YSc3Rh (Pmmn); r2SCAN meta-GGA; ρλ along the worst axis 38.3 ×10⁻¹⁶ Ω m²